First-principles data

Cr2AsTe6 (space group P-31m) / r²SCAN+rVV10 / mean Bader charge (Cr) 0.95 e / mean Bader charge (As) 0.08 e / mean Bader charge (Te) -0.33 e
Al9CrO12(BO3)2 (space group P1) / r²SCAN+U / hole mass (at 12° from [101]) 5.8 m_e / hole mass (at 9° from [10−1]) 18 m_e
Y8CuSe4S3 (space group R-3m) / r²SCAN / reflectance (450 nm) 23 % / reflectance (550 nm) 39 % / reflectance (633 nm) 51 % / reflectance (650 nm) 52 %
barium aluminum telluride BaAl₂Te₄ (space group P4/nbm) / r²SCAN+rVV10 / mean Bader basin volume (Ba) 29.3 Å³ / mean Bader basin volume (Al) 8.1 Å³ / mean Bader basin volume (Te) 48.7 Å³
Cu₂GeLaN (space group Cmcm) / r²SCAN / quadrupole coupling size (Cu) 23.1 MHz / highest NQR line (Cu) 11.7 MHz / field gradient Vzz (Ge) -4.11 ×10²¹ V/m² / field gradient's asymmetry (Ge) 0.02 / quadrupole coupling size (Ge) 19.5 MHz / highest NQR line (Ge) 3.25 MHz
scandium cobalt silicide Sc₃Co₂Si₂ (space group Pbcm) / r²SCAN / plasma frequency 1.83 eV / rms Fermi velocity 1.76 ×10⁵ m/s / resistivity times mean free path 29.2 ×10⁻¹⁶ Ω m² / lowest plasma frequency 1.28 eV / highest plasma frequency 2.43 eV / resistivity times mean free path along best axis 19.6 ×10⁻¹⁶ Ω m²
W-Ga-Al compound W₂Ga₂Al₇ (space group C2/m) / r²SCAN / colour CIELAB (L*) 76 / colour CIELAB (a*) -2 / colour CIELAB (b*) -1 / colour CIELAB (C*) 2
potassium cadmium zinc chloride K₂CdZnCl₆ (space group R3̄) / r²SCAN+rVV10 / distance to the next valence band 0.00 eV
Sc-Zr-Pt compound ScZrPt₂ (space group Cmcm) / r²SCAN / width of hyperbolic range 0.00 eV / mean interband ε2 from 800 to 2500 nm 38
F₄Fr₂O₂Te (space group C2/m) / r²SCAN / bulk modulus 22 GPa
cesium thallium technetium fluoride CsTlTcF₆ (space group P4₂nm) / r²SCAN (remark: Some of its fitted couplings may be false, so none of these values can be relied on) / Curie Weiss temperature 0.026 K
HfTiFe2Co2Al2 (space group P-4m2) / r²SCAN / field gradient Vzz (Hf) -0.016 ×10²¹ V/m² / field gradient's asymmetry (Hf) 0.00 / quadrupole coupling size (Hf) 1.32 MHz / highest NQR line (Hf) 0.282 MHz / field gradient Vzz (Ti) 0.11 ×10²¹ V/m² / field gradient's asymmetry (Ti) 0.00